Computed values

Formula	Space group	System	Functional	Ionization energy [eV]	experiment
KNi2CoO6	Cmcm	(001) surface, no spin	r²SCAN+U	3.45	-
Cs₄CdPdTe₄(010) slab	Ibam	-	r²SCAN+rVV10	2.96	-
(SF₃)(BF₄)	I23	(110) face	r²SCAN+rVV10	9.36	-
Ge₃Ir₂S₃(022̄1) slab	R3̄	-	r²SCAN+rVV10	4.94	-
Tl3PO4	P63	(10-10) surface	DFT-r2SCAN	5.28	-
SrGd₂ThAs₄(101̄) slab	P2/c	-	r²SCAN+rVV10	4.05	-
Y₃Al₃Cr₂O₁₂(110) slab	Ia3̄d	-	DFT-r2SCAN	4.75	-
CuAl₃Sb₂Te₂(001) slab	P4̄m2	-	DFT-r2SCAN	5.46	-
TlGdTi₂O₆(100) slab	Pmc2₁	-	DFT-r2SCAN	4.63	-
Ca2(O2)F2	C2/m	(001) surface	r²SCAN+rVV10	5.26	-
GaP	P42/mnm	(100) surface	DFT-r2SCAN	5.62	GaP (F-43m): ionisation energy = 5.65 eV ((100) face, cleaned and annealed surface, UV photoemission)
Cu₃TaTe₄(001) slab	P4̄2m	-	DFT-r2SCAN	4.59	-
GeAs₂(010) slab	Pmc2₁	-	DFT-r2SCAN	5.42	-
beta-NaVO₃(100) slab	Pnma	-	r²SCAN+rVV10	6.84	-
MgCd₂As₂(112) slab	I4₁/acd	-	r²SCAN+rVV10	4.52	-
dolomite-type BaSn(BO₃)₂(101̄4) slab	-	-	DFT-r2SCAN	6.01	-